First-principles data

| Compound | Case | Method | Remark | Result |
|---|---|---|---|---|
| substitutional Cl on the O site in amorphous In-Zn-O (In:Zn = 5:1) | per-site values, averaged | HSE06 (relaxed in HSE06) | a learned potential made the glass; not checked against measurements; a lower hop is often missed; one hop doesn't show how mobile it is | minimum hopping barrier E_b of Cl in charge state +1 1.98 eV |
| H interstitial in amorphous In-W-O (In:W = 5:1) | per-site values, averaged | HSE06 (relaxed in HSE06) | a learned potential made the glass; not checked against measurements | smallest single-jump barrier for the proton to move to another O, charge +1 0.80 eV |
| H interstitial in amorphous In-Al-O (In:Al = 2:1) | per-site values, averaged | DD-PBE0 | a learned potential made the glass; not checked against measurements | smallest single-jump barrier for the proton to move to another O, charge +1 0.70 eV |
| interstitial H in amorphous In-Si-Zn oxide (In:Si:Zn = 3:1:2) | mean over sites | DD-PBE0 | a learned potential made the glass; not checked against measurements | smallest single-jump barrier for the proton to move to another O, charge +1 0.72 eV |
| single F-for-O substitution in a low-density model of amorphous InGaZnO₄ at 4.75 g/cm³ | per-site values, averaged | HISS | a learned potential made the glass; not checked against measurements; a lower hop is often missed; one hop doesn't show how mobile it is | minimum hopping barrier E_b of F in charge state +1 1.76 eV |
| Cl interstitial in amorphous In-Ga-O (In:Ga = 1:2) | per-site values, averaged | HISS | a learned potential made the glass; not checked against measurements; a lower hop is often missed; one hop doesn't show how mobile it is | minimum hopping barrier E_b of Cl in charge state -1 1.58 eV |
| one H captured at an O vacancy in the amorphous phase of In₂O₃ (cells of 150 atoms) | per-site values, averaged | DD-PBE0 | a learned potential made the glass; not checked against measurements; only 5 of 12 sites gave a value; in r2SCAN it would probably ionise first at some sites | minimum one-step migration barrier of H from a metal cation to a lattice oxygen, giving OH, in the +1 charge state 1.10 eV |
| V_O filled by one H in amorphous In-Ge-O, In:Ge = 5:1 | per-site values, averaged | DD-PBE0 | a learned potential made the glass; not checked against measurements; in r2SCAN it would probably ionise first at some sites | easiest single-hop barrier for hydrogen migration among the metal cations, charge state +1 1.39 eV; minimum one-step migration barrier of H from a metal cation to a lattice oxygen, giving OH, in the +1 charge state 1.09 eV |
| interstitial H in amorphous In-Mg oxide (In:Mg = 5:1) | mean over sites | HSE06 (relaxed in HSE06) | a learned potential made the glass; not checked against measurements | smallest single-jump barrier for the proton to move to another O, charge +1 0.62 eV |
| amorphous Ga-Zn-O (Ga:Zn = 1:2) containing one interstitial O₂ molecule | averaged over sites bordering voids | HSE06 (relaxed in HSE06) | a learned potential made the glass; not checked against measurements; it may sooner change its charge at most sites; a lower hop is often missed; one hop doesn't show how mobile it is; the sites that gave a value needn't be typical | smallest site-to-site hopping barrier of O₂ (one hop, charge 0) 1.51 eV |
| interstitial F in amorphous In-Ga-Zn-O with an In:Ga:Zn atomic ratio of 10:1:1 | per-site values, averaged | DD-PBE0 | a learned potential made the glass; not checked against measurements; a lower hop is often missed; one hop doesn't show how mobile it is; the sites that gave a value needn't be typical | minimum hopping barrier E_b of F in charge state -1 1.16 eV |
| an O vacancy in amorphous In-Ga-Zn oxide (In:Ga:Zn = 2:1:2) | mean over 3 sites with 2 In + 1 Zn around the O site | HSE06 | a learned potential made the glass; not checked against measurements | minimum single-hop barrier for vacancy migration, q = +2 0.51 eV |
| O interstitial in amorphous In-Ga-O (In:Ga = 1:5) | per-site values, averaged | HSE06 (relaxed in HSE06) | a learned potential made the glass; not checked against measurements; it may sooner change its charge at most sites; a lower hop is often missed | lowest single-hop barrier (charge 0, the O-O bond passes to another pair of O) 1.43 eV |
| O interstitial in amorphous In-Zn-O (In:Zn = 1:5) | per-site values, averaged | HSE06 | a learned potential made the glass; not checked against measurements; it may sooner change its charge at most sites; a lower hop is often missed | lowest single-hop barrier (charge -2, the spare oxide ion moves on) 1.14 eV; lowest single-hop barrier (charge 0, the O-O bond passes to another pair of O) 1.39 eV |
| Cl interstitial in amorphous In-Zn-O (In:Zn = 1:3) | per-site values, averaged | DD-PBE0 | a learned potential made the glass; not checked against measurements; a lower hop is often missed; one hop doesn't show how mobile it is | minimum hopping barrier E_b of Cl in charge state -1 1.29 eV |
| interstitial H in amorphous In-Sn-Zn-O with an In:Sn:Zn atomic ratio of 1:1:1 | mean of 3 sites, metal coordination of the hydroxyl O: 2 In + 1 Sn | HSE06 | a learned potential made the glass; not checked against measurements | smallest single-jump barrier for the proton to move to another O, charge +1 0.67 eV |
| Cl on O's site in amorphous In-Ga-Zn oxide (In:Ga:Zn = 1:4:1) | mean over sites | DD-PBE0 | a learned potential made the glass; not checked against measurements; a lower hop is often missed; one hop doesn't show how mobile it is | minimum hopping barrier E_b of Cl in charge state +1 1.80 eV |
| F on O's site in amorphous In-Ga-Zn oxide (In:Ga:Zn = 3:2:1) | mean over sites | HSE06 | a learned potential made the glass; not checked against measurements; a lower hop is often missed; one hop doesn't show how mobile it is | minimum hopping barrier E_b of F in charge state +1 1.49 eV |
| interstitial H in amorphous In-Sb oxide (In:Sb = 5:1) | mean over sites | DD-PBE0 | a learned potential made the glass; not checked against measurements; only 4 of 12 sites gave a value; a larger cell would probably lower r2SCAN's barrier at most sites | minimum one-step migration barrier of H from a metal cation to a lattice oxygen, giving OH, in the -1 charge state 0.72 eV |
| an interstitial O2 molecule in amorphous In-Ga-Zn oxide (In:Ga:Zn = 1:3:2) | mean over sites beside voids | DD-PBE0 | a learned potential made the glass; not checked against measurements; it may sooner change its charge at most sites; a lower hop is often missed; one hop doesn't show how mobile it is; the sites that gave a value needn't be typical | smallest site-to-site hopping barrier of O₂ (one hop, charge 0) 1.87 eV |
| chlorine-on-oxygen substitutional defect in amorphous indium-gallium-zinc oxide (In:Ga:Zn molar ratio of 2:1:1) | per-site values, averaged | DD-PBE0 | a learned potential made the glass; not checked against measurements; a lower hop is often missed; one hop doesn't show how mobile it is | minimum hopping barrier E_b of Cl in charge state +1 1.75 eV |
| interstitial F in amorphous In-Ga-Zn-O with an In:Ga:Zn atomic ratio of 1:2:1 | per-site values, averaged | DD-PBE0 | a learned potential made the glass; not checked against measurements; a lower hop is often missed; one hop doesn't show how mobile it is | minimum hopping barrier E_b of F in charge state -1 0.94 eV |
| interstitial F in amorphous In-Ga-Zn-O with an In:Ga:Zn atomic ratio of 4:1:1 | per-site values, averaged | HISS | a learned potential made the glass; not checked against measurements; a lower hop is often missed; one hop doesn't show how mobile it is | minimum hopping barrier E_b of F in charge state -1 1.02 eV |
| O interstitial in amorphous In-Ga-O (In:Ga = 1:1) | per-site values, averaged | HSE06 | a learned potential made the glass; not checked against measurements; it may sooner change its charge at some sites; a lower hop is often missed | lowest single-hop barrier (charge -2, the spare oxide ion moves on) 0.88 eV |
| an O vacancy in amorphous In-Hf oxide (In:Hf = 5:1) | mean over 4 sites with 4 In around the O site | HSE06 | a learned potential made the glass; not checked against measurements | minimum single-hop barrier for vacancy migration, q = +2 0.38 eV |
| interstitial F in amorphous Ga2O3 | mean over sites | HSE06 | a learned potential made the glass; not checked against measurements; a lower hop is often missed; one hop doesn't show how mobile it is | minimum hopping barrier E_b of F in charge state -1 0.98 eV |